| Crystal | System | Method | d_min(H-Mo) [Å] | Hydrogen solute charge by Bader partitioning [e] | Normal expansion relative to the clean grain boundary [Å] |
|---|---|---|---|---|---|
| H at the Σ19 symmetric tilt GB with boundary plane (116) and tilt axis [1-10] in bcc Mo | solute in interstitial positions, 3.27 per nm² of boundary area | r2SCAN meta-GGA | 1.96 | -0.54 | 0.09 |